First-principles data

ScHf2C3 (P-3m1), (10-13) face by r2SCAN meta-GGA => WF 3.78 eV
Sc4AsS3 (I4/mmm), (100) face by r2SCAN meta-GGA => WF 2.95 eV
NbMo5 (Cmmm), (133) face by r²SCAN+rVV10 => WF 4.04 eV
A15 Ti3Hg (Pm-3n), (100) face by r2SCAN meta-GGA => WF 3.74 eV
Ni4Si (I4/m), (231) face, nonmagnetic calculation by r2SCAN meta-GGA => WF 4.96 eV
ScMn6Sn6 (P6/mmm), (10-11) face by r2SCAN meta-GGA => WF 4.35 eV
TbNb6Sn6 (P6/mmm), (10-11) face by r2SCAN meta-GGA => WF 4.32 eV
Sr3Mg7Ga4 (Immm), (012) surface by r2SCAN meta-GGA => WF 3.25 eV
CaFe3O5 (Cmcm), (132) face by r2SCAN meta-GGA => WF 3.60 eV
PrMo2Si2C (P4/mmm), (112) surface by r2SCAN meta-GGA => WF 3.96 eV
Y4Pd2InGe4 (C2/m), (401) surface by r2SCAN meta-GGA => WF 3.63 eV
Ba3Au4Sn4 (Immm), (112) surface by r2SCAN meta-GGA => WF 3.49 eV
BaCuSn2 (Cmcm), (110) face by r2SCAN meta-GGA => WF 2.73 eV
LaN2 (C2/c), (20-1) surface by r2SCAN meta-GGA => WF 2.26 eV
KAu3In4 (P4/mmm), (101) surface by r²SCAN+rVV10 => WF 3.41 eV
BaBi3 (Pm-3m), (311) surface by r²SCAN+rVV10 => WF 3.31 eV
SmAgAs2 (Pnma), (411) face by r2SCAN meta-GGA => WF 4.29 eV
Ti3Al2 (I4/mmm), (103) face by r2SCAN meta-GGA => WF 3.84 eV
Pd2InAs (P2_1/c), (100) face by r2SCAN meta-GGA => WF 4.86 eV
TiNb4In (Cmmm), (131) face by r2SCAN meta-GGA => WF 4.42 eV
Li2CuSn2 (I41/amd), (105) surface by r²SCAN+rVV10 => WF 3.82 eV
Mg5Ga6 (Cmmm), (131) face by r2SCAN meta-GGA => WF 4.03 eV
Ni5Si (Cmmm), (131) face by r2SCAN meta-GGA => WF 4.99 eV
θ-Ni2Si (P63/mmc), (11-24) surface, no spin by r2SCAN meta-GGA => WF 4.93 eV [measured: Ni2Si (Pnma): work function = 4.94 eV]
Fe6CoGe (R-3m), (01-15) face by r2SCAN meta-GGA => WF 4.23 eV
HfTa5Nb6 (Immm), (100) face by r2SCAN meta-GGA => WF 4.64 eV
NiIrP (Pnma), (410) surface, no spin by r2SCAN meta-GGA => WF 5.03 eV
Pr3Mo2N6 (I4/mmm), (110) face by r2SCAN meta-GGA => WF 3.98 eV
CsCl-type TiFe, (110) face, nonmagnetic calculation by r2SCAN meta-GGA => WF 4.52 eV
ScNb2B6 (P6/mmm), (11-21) surface by r2SCAN meta-GGA => WF 4.34 eV
ZrFe3Ge2 (P6_3/mmc), (10-14) face by r2SCAN meta-GGA => WF 4.33 eV
Sr2F5 (Ibam), (110) surface by r2SCAN meta-GGA => WF 7.03 eV